{"formula": "rhombohedral Al₂Ni₇La₃", "sg": "R3̄m", "xc": "r2SCAN", "electrons per atom (filled shells, La 5d)": 2.5, "band centre from the Fermi level (filled shells, La 5d) [eV]": -2.58, "electrons per atom (filled shells, La 4f)": 0.2, "band centre from the Fermi level (filled shells, La 4f) [eV]": -1.77, "electrons per atom (filled shells, Ni 3d)": 8.8, "band centre from the Fermi level (filled shells, Ni 3d) [eV]": -1.95}
{"formula": "hexagonal Bi₅HfY₃", "sg": "P6₃/mcm", "xc": "r²SCAN+rVV10", "electrons per atom (filled shells, Y 4d)": 2.0, "electrons per atom (filled shells, Hf 5d)": 3.1, "band centre from the Fermi level (filled shells, Hf 5d) [eV]": -2.33, "electrons per atom (filled shells, Bi 6s)": 1.7, "band centre from the Fermi level (filled shells, Bi 6s) [eV]": -11.15, "electrons per atom (filled shells, Bi 6p)": 3.6}
{"formula": "monoclinic lithium niobate", "sg": "P2₁/c", "xc": "r2SCAN", "electrons per atom (filled shells, Nb 4d)": 2.5, "band centre from the valence band top (filled shells, Nb 4d) [eV]": -3.35, "electrons per atom (filled shells, O 2p)": 4.9, "band centre from the valence band top (filled shells, O 2p) [eV]": -1.94}
{"formula": "Li2PbUO6", "sg": "R3", "xc": "r2SCAN", "electrons per atom (filled shells, U 5f)": 2.4, "band centre from the valence band top (filled shells, U 5f) [eV]": -1.82, "electrons per atom (filled shells, O 2p)": 4.8, "band centre from the valence band top (filled shells, O 2p) [eV]": -1.97}